Calculated properties

## third transition state in the aqueous cleavage of the Si-O bond of Si(OSiH3)2F-OSiH3 (a cluster model of SiO2) by water (helped by F⁻), 3 further explicit waters, etchant at 1 mol/L, associative path; at this point: Si-O breaks and H transfer
B3LYP-D4/C-PCM results
d(Si–O) for the bond to the leaving group: 1.938 Å
modulus of the imaginary frequency ω_i: 100 1/cm

## second intermediate in the aqueous cleavage of the Si-O bond of Si(OSiH3)F2-OSiH3 (a cluster model of SiO2) by water (helped by ethylenediamine), 3 further explicit waters, etchant at 1 mol/L, associative path; at this point: adduct
B3LYP-D4/C-PCM results
d(Si–O) for the bond to the leaving group: 1.661 Å